DFT results

C₉H₈Cl₃NO₂ [P-1] | r²SCAN+rVV10 | bulk over shear modulus 2.21 | longitudinal sound speed 3.44 km/s | transverse sound speed 1.83 km/s | mean sound speed 2.04 km/s | Debye temperature 273 K | minimum lattice thermal conductivity 0.79 W/(m K)